{"formula": "LaBa2AsO6", "sg": "Fm-3m", "xc": "PBEsol", "CBM effective mass [mₑ]": 0.52}
{"formula": "Hg2Be3Se3Te2", "sg": "Cm", "xc": "HISS+SOC", "CBM effective mass [mₑ]": 0.19}
{"formula": "HfSnSi2O8", "sg": "Cmm2", "xc": "PBEsol", "theoretical direct band gap [eV]": 2.626}
{"formula": "GaInP2", "sg": "P3m1", "case": "[1-100] axis strained uniaxially by -2.25%", "xc": "PET-OMAD-S (machine-learned potential)", "energy difference ΔE with respect to the unstrained lattice [meV/atom]": 3.327, "uniaxial normal stress (compression negative) [GPa]": -2.070}
{"formula": "SnCd3Se4", "sg": "I-42m", "case": "[100] axis strained uniaxially by +2%", "xc": "HSEsol", "volume per atom [Å^3/atom]": 30.1}
{"formula": "AlGa2In2As3P2", "sg": "Cm", "xc": "MACE-MPA-0+D3(BJ) (machine-learned potential)", "formation enthalpy [eV/atom]": -0.30}
{"formula": "hafnium monosulfide", "sg": "I41md", "case": "biaxially strained by -2% in the (001) plane", "xc": "BEEF-vdW", "remark": "without LO-TO splitting", "top zone-centre optical mode [cm^-1]": 359}
{"formula": "Sr3S2Se", "sg": "P-3m1", "xc": "HSE06", "volume per atom [Å^3/atom]": 28.6}
{"formula": "Hg4BiSb7", "sg": "P3m1", "xc": "MACE-MPA-0 (machine-learned potential)", "volume per atom [Å^3/atom]": 31.8}
{"formula": "PbCaBa2S4", "sg": "P2/m", "xc": "r2SCAN", "volume per atom [Å^3/atom]": 28.9}
{"formula": "chalcopyrite AlGaN2", "case": "biaxially strained by -2.25% in the (001) plane", "xc": "PET-OMat-S (machine-learned potential)", "remark": "without LO-TO splitting", "top zone-centre optical mode [cm^-1]": 723}
{"formula": "SnPb3MgS5", "sg": "R3m", "case": "[0001] axis strained uniaxially by -3.6%", "xc": "PET-OMAD-S (machine-learned potential)", "frequency of the lowest Γ-point optical mode (negative values denote imaginary frequencies) [cm^-1]": 35.97}
{"formula": "PbSn3Ba2O6", "sg": "P1", "xc": "BEEF-vdW", "theoretical band gap [eV]": 1.49}
{"formula": "zinc orthosilicate", "sg": "I-42m", "case": "pressurized to 6 GPa", "xc": "PBEsol", "theoretical direct band gap [eV]": 3.308, "observed": "Zn2SiO4 (willemite, R-3) at ambient pressure: band gap 5.4 eV"}
{"formula": "AlGa2InP4", "sg": "C2/m", "xc": "r2SCAN", "remark": "without LO-TO splitting", "top zone-centre optical mode [cm^-1]": 321}
{"formula": "Ir2Mg2P", "sg": "P4/mbm", "xc": "HSEsol", "volume per atom [Å^3/atom]": 15.7}
{"formula": "AlBN2", "sg": "Pmn21", "case": "pressurized to 12 GPa", "xc": "r2SCAN", "frequency of the lowest Γ-point optical mode (negative values denote imaginary frequencies) [cm^-1]": 298.1, "isotropic average of the lattice thermal conductivity tensor at 300 K [W/(m·K)]": 105.8, "mean phonon thermal conductivity κph at 300 K, excluding phonon-isotope scattering [W/(m·K)]": 108.7}
{"formula": "Au3NbTe4", "sg": "P-43m", "xc": "LDA", "harmonic mean of the directional hole effective masses [mₑ]": 0.296}
{"formula": "TlSrKCl6", "sg": "P312", "xc": "r2SCAN", "remark": "without LO-TO splitting", "top zone-centre optical mode [cm^-1]": 241}
{"formula": "BiPbPtO6", "sg": "P312", "case": "biaxially strained by +2.4% in the (0001) plane", "xc": "r2SCAN", "volume per atom [Å^3/atom]": 14.1}
{"formula": "SnSi7", "sg": "Cm", "case": "biaxially strained by +0.8% in the (001) plane", "xc": "PET-OMat-S (machine-learned potential)", "volume per atom [Å^3/atom]": 22.3}
{"formula": "AlRhZrCa", "sg": "F-43m", "xc": "B3LYP", "theoretical direct band gap [eV]": 2.004}
{"formula": "K2NiF4-type rubidium tetrafluorozincate", "xc": "r2SCAN", "εs": 6.6}
{"formula": "ThNa2K2S4", "sg": "C2/m", "xc": "PBEsol", "remark": "doubtful", "harmonic mean of the directional hole effective masses [mₑ]": 3.196}